r2SCAN meta-GGA run on TaCo8 (I4/mmm), neutral Co vacancy (next to 11 Co and 1 Ta), 27-atom cell finished: density of states within about 0.4 eV of the Fermi level = 0.867 states/eV per atom, spin polarisation near the Fermi level = -55.35 %, net spin moment of the cell = 34.74 μB, largest spin moment on one atom = 1.793 μB